Calculated properties

[LDA] Ba2F2ClI [No. 99], +1% uniaxial strain along [110]: calculated smallest direct gap = 4.593 eV
[PBE] TaNb5N6 [P-6m2]: lattice constant a = 2.981 Å, lattice constant c = 16.72 Å, density = 9.416 g/cm³, mean distance to the nearest neighbour = 2.212 Å, shortest distance from Ta to its first shell of neighbours = 2.212 Å, longest distance from Ta to its first shell of neighbours = 2.212 Å